DFT results

Crystal	Case	Method	Remark	log10(k_1/s⁻¹), forward step, T = 200 °C	log10(k_1/s⁻¹), forward step, T = 300 °C	log10(k_1/s⁻¹), forward step, T = 400 °C	log10(k_rev/s⁻¹) at 300 °C, per site at unit coverages	log10 γ (reaction probability per gas-phase collision with the surface, no blocking by the layer, 300 °C)
elementary step NH3* → NH2* + H* on CO-covered Ir(111) with 7.8 preadsorbed CO per nm²	slab area 1.03 × 10⁻¹⁴ cm² per cell	harmonic transition-state theory on optB88-vdW//rev-vdW-DF2	the same calculation in rev-vdW-DF2 missed its lab check on clean surfaces' barriers; the layer rearranges into a higher form than its reference, and a lower one may exist	0.5	2.8	4.4	5.6	-6.8